orthorhombic AuAsTe [Pnma] | SevenNet-l3i5 (machine-learned potential) (remark: without LO-TO splitting) | maximum zone-center phonon frequency (no LO-TO splitting) 203 cm-1
tetragonal Ba3Ni2O6 [I4/mmm] | r2SCAN | atomic volume 14.9 Å3/atom
rhombohedral CaHfN2 [R-3m], Cd-for-Ca substitution, 1 in 16 | optB88-vdW | calculated largest gap near EF 0.628 eV | calculated ε(lowest unoccupied) − ε(highest occupied) 0.628 eV
VMo3Ge8 [Immm] | r2SCAN | atomic volume 14.9 Å3/atom
tetragonal FePtNi2 [P4/mmm], neutral Fe-on-Ni antisite, 32-atom cell | r2SCAN | electronic density of states near the Fermi level (within about 0.4 eV) 0.604 states/eV per atom | spin polarization near the Fermi level -60.05 % | total spin magnetic moment of the cell 44.37 μB | largest atomic spin magnetic moment 3.364 μB
hexagonal Ti6PtTe2(10-10) surface [P-62m], 18.7 Å film | PET-MAD-S 1.6 (machine-learned potential) | E_surf 1.31 J/m^2
monoclinic Ta2Re4W [C2/m] | r2SCAN+SOC | electronic density of states near the Fermi level (within about 0.4 eV) 0.603 states/eV per atom
Sc5GeTe4 [I4/m], (100) surface, 9.1 Å film | PBEsol | work function Φ 3.39 eV
SnGe2 [Imma], (100) surface, 8.4 Å film, hydrogen-capped | HSE06 | E_vac − E_CBM 3.41 eV
monoclinic BaScTe3(110) surface [C2/m], 11.0 Å film | HISS+SOC (remark: doubtful: it includes the strain energy of another functional's geometry) | E_surf 0.22 J/m^2
Cu2SiTe3 [Cc], (010) surface, 6.2 Å film | HSE06 (remark: doubtful: it includes the strain energy of another functional's geometry) | E_surf 0.35 J/m^2
tetragonal MgGa2SiN4(100) surface [I-42m], 4.5 Å film | r2SCAN | mean nearest-neighbour distance 1.805 angstrom | geometric slab thickness excluding atomic radii 4.118 angstrom | minimum nearest-neighbour distance 1.700 angstrom